Computed values

ilmenite CdSnO3 (space group R-3); PBE+D3(BJ); energy relative to the R32 structure: -41.12 meV/atom
TiAlO₃ (space group No. 194); SCAN (remark: doubtful: it includes the strain energy of another functional's geometry); energy relative to the R32 structure: 216.9 meV/atom
ilmenite zinc tin trioxide; GGA-PBE; energy relative to the R32 structure: -6.31 meV/atom